DFT results

When PdSr₂Si₃ [No. 69] is calculated with DFT (r2SCAN), the plasma frequency ω_p is 2.99 eV, the RMS Fermi velocity is 4.69 ×10⁵ m/s, the interconnect figure of merit ρλ is 27.6 ×10⁻¹⁶ Ω m², the plasma frequency along the direction where it is lowest is 1.70 eV, the plasma frequency along the direction where it is highest is 3.61 eV and the electrical resistivity times electron mean free path (ρ·λ) for transport along the best axis is 19.9 ×10⁻¹⁶ Ω m².